Computed values

With scalar-relativistic r2SCAN, we obtain for an isolated neutral Cd–Os atom pair (spin-polarized (unrestricted), lowest state found) a net number of unpaired spins (1.1 Å apart) of 2, a net number of unpaired spins (1.2 Å apart) of 2, a net number of unpaired spins (1.3 Å apart) of 2, a net number of unpaired spins (1.4 Å apart) of 2, a net number of unpaired spins (1.6 Å apart) of 2 and a net number of unpaired spins (1.8 Å apart) of 2. With scalar-relativistic PBE0, we obtain for an isolated neutral P–Rh atom pair (spin-polarized (unrestricted), lowest state found) (remark: unlike r2SCAN's) a net number of unpaired spins (0.7 Å apart) of 0.00. With scalar-relativistic r2SCAN, we obtain for an isolated neutral W–Hg atom pair (spin-polarized (unrestricted), lowest state found) (remark: spin-contaminated, so the true ground state's may differ) a net number of unpaired spins (0.7 Å apart) of 2 and a net number of unpaired spins (1.8 Å apart) of 4. Calculations on an isolated neutral C–Sn atom pair (spin-polarized (unrestricted), lowest state found) with scalar-relativistic CCSD(T) (remark: unlike r2SCAN's) yield a net number of unpaired spins (1.6 Å apart) of 0.00. Calculations on an isolated pair of neutral Ti and Ir atoms (lowest electronic state found, spin-unrestricted) with scalar-relativistic LDA (remark: unlike r2SCAN's) yield a net number of unpaired spins (0.45 Å apart) of 1. Calculations on an isolated neutral Mn–Hg atom pair (spin-polarized (unrestricted), lowest state found) with scalar-relativistic MP2 (remark: unlike r2SCAN's) yield a net number of unpaired spins (0.8 Å apart) of 1 and a net number of unpaired spins (1.6 Å apart) of 7. Calculations on an isolated neutral As–Kr atom pair (spin-polarized (unrestricted), lowest state found) with scalar-relativistic r2SCAN yield a net number of unpaired spins (2.2 Å apart) of 1, a net number of unpaired spins (2.4 Å apart) of 1, a net number of unpaired spins (2.6 Å apart) of 3, a net number of unpaired spins (2.8 Å apart) of 3, a net number of unpaired spins (3 Å apart) of 3 and a net number of unpaired spins (3.25 Å apart) of 3. With scalar-relativistic Hartree-Fock, we obtain for an isolated neutral Co–Sr atom pair (spin-polarized (unrestricted), lowest state found) (remark: unlike r2SCAN's) a net number of unpaired spins (0.35 Å apart) of 3, a net number of unpaired spins (1.8 Å apart) of 3, a net number of unpaired spins (2 Å apart) of 3 and a net number of unpaired spins (2.2 Å apart) of 3. Calculations on an isolated neutral Ar–Cr atom pair (spin-polarized (unrestricted), lowest state found) with scalar-relativistic r2SCAN yield a net number of unpaired spins (1.1 Å apart) of 4, a net number of unpaired spins (1.2 Å apart) of 4, a net number of unpaired spins (1.3 Å apart) of 4, a net number of unpaired spins (1.4 Å apart) of 4, a net number of unpaired spins (1.5 Å apart) of 4 and a net number of unpaired spins (1.6 Å apart) of 4. With scalar-relativistic Hartree-Fock, we obtain for an isolated pair of neutral Cu atoms (lowest electronic state found, spin-unrestricted) (remark: unlike r2SCAN's) a net number of unpaired spins (1.1 Å apart) of 2 and a net number of unpaired spins (1.3 Å apart) of 2. With scalar-relativistic MP2, we obtain for an isolated neutral Ne–Ti atom pair (spin-polarized (unrestricted), lowest state found) (remark: unlike r2SCAN's) a net number of unpaired spins (2.6 Å apart) of 2 and a net number of unpaired spins (2.8 Å apart) of 2. Calculations on an isolated neutral P–Co atom pair (spin-polarized (unrestricted), lowest state found) with scalar-relativistic MP2 (remark: unlike r2SCAN's) yield a net number of unpaired spins (1.2 Å apart) of 0.00 and a net number of unpaired spins (1.6 Å apart) of 0.00. With scalar-relativistic MP2, we obtain for an isolated neutral Si–Zn atom pair (spin-polarized (unrestricted), lowest state found) (remark: unlike r2SCAN's) a net number of unpaired spins (0.7 Å apart) of 2. With scalar-relativistic r2SCAN, we obtain for an isolated pair of neutral Zr and Ag atoms (lowest electronic state found, spin-unrestricted) a net number of unpaired spins (0.3 Å apart) of 1, a net number of unpaired spins (0.35 Å apart) of 3, a net number of unpaired spins (0.4 Å apart) of 3, a net number of unpaired spins (0.5 Å apart) of 3, a net number of unpaired spins (0.6 Å apart) of 5 and a net number of unpaired spins (0.7 Å apart) of 3. With scalar-relativistic MP2, we obtain for an isolated neutral Fe–Co atom pair (spin-polarized (unrestricted), lowest state found) (remark: less sure, as one determinant describes the pair poorly; unlike r2SCAN's) a net number of unpaired spins (1.5 Å apart) of 3 and a net number of unpaired spins (1.6 Å apart) of 7. With scalar-relativistic Hartree-Fock, we obtain for an isolated neutral W–Tl atom pair (spin-polarized (unrestricted), lowest state found) (remark: unlike r2SCAN's) a net number of unpaired spins (0.7 Å apart) of 3, a net number of unpaired spins (0.8 Å apart) of 3, a net number of unpaired spins (0.9 Å apart) of 3, a net number of unpaired spins (1 Å apart) of 3, a net number of unpaired spins (1.8 Å apart) of 5 and a net number of unpaired spins (2 Å apart) of 7. Calculations on an isolated pair of neutral Rb and Ir atoms (lowest electronic state found, spin-unrestricted) with scalar-relativistic r2SCAN yield a net number of unpaired spins (0.8 Å apart) of 0.00, a net number of unpaired spins (0.9 Å apart) of 0.00, a net number of unpaired spins (1 Å apart) of 0.00, a net number of unpaired spins (1.1 Å apart) of 0.00, a net number of unpaired spins (1.2 Å apart) of 0.00 and a net number of unpaired spins (1.3 Å apart) of 0.00. Calculations on an isolated neutral Ca–Mo atom pair (spin-polarized (unrestricted), lowest state found) with scalar-relativistic r2SCAN (remark: spin-contaminated, so the true ground state's may differ) yield a net number of unpaired spins (0.25 Å apart) of 2, a net number of unpaired spins (1.3 Å apart) of 0.00, a net number of unpaired spins (1.4 Å apart) of 0.00, a net number of unpaired spins (1.5 Å apart) of 0.00, a net number of unpaired spins (1.6 Å apart) of 0.00 and a net number of unpaired spins (1.8 Å apart) of 0.00. With scalar-relativistic ωB97M-V, we obtain for an isolated neutral Cu–Cd atom pair (spin-polarized (unrestricted), lowest state found) (remark: unlike r2SCAN's) a net number of unpaired spins (0.5 Å apart) of 1 and a net number of unpaired spins (0.8 Å apart) of 1. With scalar-relativistic MP2, we obtain for an isolated pair of neutral Ca and Zn atoms (lowest electronic state found, spin-unrestricted) (remark: less sure, as one determinant describes the pair poorly; unlike r2SCAN's) a net number of unpaired spins (0.3 Å apart) of 0.00. Calculations on an isolated neutral Tc–Au atom pair (spin-polarized (unrestricted), lowest state found) with scalar-relativistic PBE0 (remark: unlike r2SCAN's) yield a net number of unpaired spins (1.5 Å apart) of 2. With scalar-relativistic CCSD(T), we obtain for an isolated pair of neutral Co and Te atoms (lowest electronic state found, spin-unrestricted) (remark: unlike r2SCAN's) a net number of unpaired spins (1.2 Å apart) of 1 and a net number of unpaired spins (1.4 Å apart) of 1. With scalar-relativistic r2SCAN, we obtain for an isolated neutral As–Y atom pair (spin-polarized (unrestricted), lowest state found) a net number of unpaired spins (2.2 Å apart) of 0.00. Calculations on an isolated neutral Li–Ba atom pair (spin-polarized (unrestricted), lowest state found) with scalar-relativistic CCSD(T) (remark: unlike r2SCAN's) yield a net number of unpaired spins (0.1 Å apart) of 1, a net number of unpaired spins (0.4 Å apart) of 1, a net number of unpaired spins (2.2 Å apart) of 1 and a net number of unpaired spins (2.4 Å apart) of 1. Calculations on an isolated pair of neutral V and I atoms (lowest electronic state found, spin-unrestricted) with scalar-relativistic MP2 (remark: unlike r2SCAN's) yield a net number of unpaired spins (1.1 Å apart) of 0.00 and a net number of unpaired spins (1.6 Å apart) of 2. With scalar-relativistic r2SCAN, we obtain for an isolated pair of neutral H and Sc atoms (lowest electronic state found, spin-unrestricted) a net number of unpaired spins (1.2 Å apart) of 0.00, a net number of unpaired spins (1.3 Å apart) of 0.00 and a net number of unpaired spins (1.4 Å apart) of 2. Calculations on an isolated neutral Be–Cl atom pair (spin-polarized (unrestricted), lowest state found) with scalar-relativistic MP2 (remark: unlike r2SCAN's) yield a net number of unpaired spins (0.07 Å apart) of 1. Calculations on an isolated pair of neutral C and Ti atoms (lowest electronic state found, spin-unrestricted) with scalar-relativistic ωB97M-V (remark: unlike r2SCAN's) yield a net number of unpaired spins (0.4 Å apart) of 2, a net number of unpaired spins (0.45 Å apart) of 2 and a net number of unpaired spins (0.5 Å apart) of 2. Calculations on an isolated pair of neutral Ir and Bi atoms (lowest electronic state found, spin-unrestricted) with scalar-relativistic Hartree-Fock (remark: unlike r2SCAN's) yield a net number of unpaired spins (0.5 Å apart) of 2, a net number of unpaired spins (1.5 Å apart) of 2, a net number of unpaired spins (2 Å apart) of 2 and a net number of unpaired spins (2.4 Å apart) of 0.00. With scalar-relativistic r2SCAN, we obtain for an isolated pair of neutral Xe and Hg atoms (lowest electronic state found, spin-unrestricted) a net number of unpaired spins (2.6 Å apart) of 0.00, a net number of unpaired spins (2.8 Å apart) of 0.00, a net number of unpaired spins (3 Å apart) of 0.00, a net number of unpaired spins (3.25 Å apart) of 0.00, a net number of unpaired spins (3.5 Å apart) of 0.00 and a net number of unpaired spins (3.75 Å apart) of 0.00. With scalar-relativistic r2SCAN, we obtain for an isolated neutral Na–Br atom pair (spin-polarized (unrestricted), lowest state found) a net number of unpaired spins (1.1 Å apart) of 0.00, a net number of unpaired spins (1.2 Å apart) of 0.00, a net number of unpaired spins (1.3 Å apart) of 0.00, a net number of unpaired spins (1.4 Å apart) of 0.00, a net number of unpaired spins (1.5 Å apart) of 0.00 and a net number of unpaired spins (1.6 Å apart) of 0.00. With scalar-relativistic r2SCAN, we obtain for an isolated neutral La–W atom pair (spin-polarized (unrestricted), lowest state found) a net number of unpaired spins (1.5 Å apart) of 1, a net number of unpaired spins (1.6 Å apart) of 1 and a net number of unpaired spins (2.2 Å apart) of 3.